First-principles data

1. TiVRuSn in F-43m: DFT-PBEsol net moment 0.72 μB/atom
2. Ba<sub>2</sub>ScBiO<sub>6</sub> in R-3, neutral point defect v<sub>Ba</sub>, 30-atom supercell: DFT-r2SCAN largest spin moment on one atom 0.247 μB
3. TiSnS<sub>3</sub>Se in Cm, 2D form, 1 layer thick: GAM (remark: doubtful) ionization energy 6.20 eV
4. CsKIn<sub>2</sub>F<sub>6</sub> in R3: DFT-r2SCAN energy of formation -2.72 eV/atom
5. CoAl<sub>5</sub> in P-3m1: PET-OMat-S (machine-learned potential) energy of formation -0.10 eV/atom
6. Zr<sub>2</sub>TaRh in P4/mmm, neutral point defect Zr<sub>Ta</sub>, 32-atom supercell: PBEsol+DMFT largest lasting moment of a d shell in the paramagnet 0.055 μB, largest instantaneous moment of a d shell 1.219 μB
7. Sr<sub>2</sub>PbGe<sub>2</sub> in Cmmm: MACE-MPA-0 (machine-learned potential) volume 29.6 Å³/atom
8. Ca<sub>4</sub>YSe<sub>5</sub> in I4/mmm: r2SCAN+D3(BJ) calculated band gap 0.00 eV
9. Ba<sub>3</sub>Ag<sub>2</sub>Sn<sub>2</sub> in C2/m: MACE-MPA-0 (machine-learned potential) shear modulus (Hill average) 14.27 GPa, Young's modulus (Hill average) 35.95 GPa, Poisson's ratio (Hill average) 0.260, longitudinal speed of sound in a polycrystal 2.798 km/s, transverse speed of sound in a polycrystal 1.594 km/s, elastic Debye temperature 159.0 K
10. Ga8As5Sb3 in Pmm2, neutral Sb vacancy (site 1 of 2), 32-atom cell, from the pure elements: DFT (LDA) (remark: doubtful: it includes the strain energy of another functional's geometry) defect formation energy 2.97 eV
11. LuCu6O8 in Fm-3m: r2SCAN-L (remark: doubtful: it includes the strain energy of another functional's geometry) energy of formation -1.23 eV/atom
12. Sr<sub>2</sub>Ir<sub>3</sub>O<sub>8</sub> in C2/m, point defect S<sub>O</sub> (site 3 of 3), sublattice concentration 1/16: DFT-r2SCAN spin polarisation near the Fermi level -14.58 %, net spin moment of the cell 2.369 μB, largest spin moment on one atom 0.532 μB